Ga dangling bond (backed by three N) with added H near the interface of SiO2 on GaN(1-100), 0.6 Å deep in GaN, measured from interface 1 by HISS (remark: one site in one model; shallow levels aren't counted; a lower structure may be missing; the passivant doesn't stay bonded at the defect; the defect moves or rebonds away from this site) → equilibrium trap charge state with the Fermi level at E_v of GaN 2 e, stable charge q at the GaN conduction-band edge Fermi level position 0.00 e